DFT results

MACE-MPA-0 (machine-learned potential) run on Y8CoCu3S4 (yttrium cobalt copper sulfide) (Cm) finished: formation energy per atom = -1.14 eV per atom
OFR2 run on Zn7Ga3 (P-1) (remark: doubtful: it includes the strain energy of another functional's geometry) finished: formation energy per atom = 0.06 eV per atom
SOGGA run on Bi2AsSe (R-3m) (remark: doubtful: it includes the strain energy of another functional's geometry) finished: formation energy per atom = -0.11 eV per atom
PET-OMat-S (machine-learned potential) run on SrCuMnGe2 (I-4m2) finished: formation energy per atom = -0.34 eV per atom
HSE06+D3(BJ) run on Ta2AgF12 (P-1) (remark: doubtful: it includes the strain energy of another functional's geometry) finished: formation energy per atom = -2.80 eV per atom
GAM run on AgNiPd3Sn intermetallic (R3m) finished: formation energy per atom = -0.13 eV per atom
LDA run on Ga2AlN2As (P3m1) (remark: doubtful: it includes the strain energy of another functional's geometry) finished: formation energy per atom = -0.52 eV per atom
r2SCAN run on FePt3Ni3 intermetallic (R3m) finished: formation energy per atom = -0.06 eV per atom
PET-OMAD-S (machine-learned potential) run on Cu3SbTeSe3 (Cm) finished: formation energy per atom = -0.11 eV per atom
PBEsol run on TiSi (titanium monosilicide) (Cmcm) finished: formation energy per atom = -0.85 eV per atom; vs lab value: TiSi (orthorhombic, Pnma): formation enthalpy -39.2 kcal/mol
r2SCAN run on BaMg2O3 (Immm) finished: formation energy per atom = -2.86 eV per atom
r2SCAN run on Hg5SeTe4 (I-4) finished: formation energy per atom = -0.20 eV per atom
HSE06+D3(BJ) run on Sb6S4Se2Te3 (Cm) (remark: doubtful: it includes the strain energy of another functional's geometry) finished: formation energy per atom = -0.23 eV per atom
PBEsol run on TaRuCo (P63/mmc) finished: formation energy per atom = -0.30 eV per atom
AM05 run on CaRuPb2O6 (calcium ruthenium lead oxide) (P21/c) (remark: doubtful: it includes the strain energy of another functional's geometry) finished: formation energy per atom = -1.47 eV per atom
HSE06 run on V2MoRu3 intermetallic (P4/mmm) (remark: doubtful: it includes the strain energy of another functional's geometry) finished: formation energy per atom = -0.24 eV per atom
optPBE-vdW run on Hf3N (hafnium nitride) (P6322) (remark: doubtful: it includes the strain energy of another functional's geometry) finished: formation energy per atom = -1.01 eV per atom
HSE06 run on CuCo3Mo4Nb4Ti4 (P-43m) (remark: doubtful: it includes the strain energy of another functional's geometry) finished: formation energy per atom = -0.02 eV per atom
LAK run on V2Ag3LiK2O8 (P-4) (remark: doubtful: it includes the strain energy of another functional's geometry) finished: formation energy per atom = -1.96 eV per atom
MS-PBEl run on YTiCu3Pd3 intermetallic (Pm) (remark: doubtful: it includes the strain energy of another functional's geometry) finished: formation energy per atom = -0.45 eV per atom
PBEsol run on Y2PdAg (Fm-3m) finished: formation energy per atom = -0.59 eV per atom
rSCAN run on CdZn2CuMg3Si2 (Amm2) (remark: doubtful: it includes the strain energy of another functional's geometry) finished: formation energy per atom = -0.04 eV per atom
PET-MAD-S 1.6 (machine-learned potential) run on LiHg2GaTe4 (lithium mercury gallium telluride) (I-42m) finished: formation energy per atom = -0.49 eV per atom
HSE06 run on Co2Ni2CuRu2 (Pm) (remark: doubtful: it includes the strain energy of another functional's geometry) finished: formation energy per atom = 0.11 eV per atom